Calculated properties

| Compound | Symmetry | System | Functional | Remark | Result |
|---|---|---|---|---|---|
| corundum (Al2O3) | - | point defect Ru_Al, charge -1, atom: Al with 6 O at 1.80 to 2.00 Å, 3.3 Å from the defect | r2SCAN ΔSCF | such values missed their lab check, which had only other elements | Al 2p core-level shift (CLS) referenced to the ideal bulk crystal -0.55 eV; Al 2p BE shift due to initial-state effects, relative to the perfect lattice -0.52 eV; core-hole screening component of the aluminum 2p XPS chemical shift vs. the defect-free crystal -0.03 eV |
| wurtzite AlN | P63mc | C on N's site, charge -1, atom: Al with 1 C at 1.89 Å and 3 N at 1.91 to 1.92 Å, 1.9 Å from the defect | r2SCAN ΔSCF | such values missed their lab check, which had only other elements | Al 2p core-level shift (CLS) referenced to the ideal bulk crystal -1.31 eV; Al 2p BE shift due to initial-state effects, relative to the perfect lattice -1.17 eV; core-hole screening component of the aluminum 2p XPS chemical shift vs. the defect-free crystal -0.14 eV |
| amorphous Al2O3 on amorphous InGaZnO4 | - | Al atom (bonded to 3 O at 1.72 to 1.77 Å and 1 N at 1.87 Å; bonded to the added N; 0.5 Å into the amorphous Al2O3 from the interface) at an O vacancy with added NH (charge +2; 1.4 Å into the amorphous InGaZnO4 from the interface) in a stack | HSE06 ΔSCF | atoms' shifts narrowly missed their lab check; one small model of the interface; includes a wider rearrangement of the stack; the passivant doesn't stay bonded at the defect; the frozen core made Al's shifts 12% off in test molecules | Al 2p chemical shift relative to the same atom in the absence of the defect 0.60 eV |
| amorphous Al2O3 on amorphous SiO2 | - | Al atom (bonded to 4 O at 1.71 to 1.81 Å; 3.6 Å from the defect's centre; 0.3 Å into the amorphous Al2O3 from the interface) at interstitial H (charge -1; 1.5 Å into the amorphous Al2O3 from the interface) in a stack | PBEsol ΔSCF on HSE06 geometries | atoms' shifts narrowly missed their lab check; one small model of the interface; the frozen core made Al's shifts 12% off in test molecules | aluminum 2p binding energy minus its average over the interior of the amorphous Al2O3 lacking the defect -0.47 eV; Al 2p ΔBE (initial-state part, ref. mean BE inside a-Al2O3 without the defect) -0.67 eV; final-state shift ΔE_FS(Al 2p) vs. the mean line inside a-Al2O3 without the defect 0.20 eV |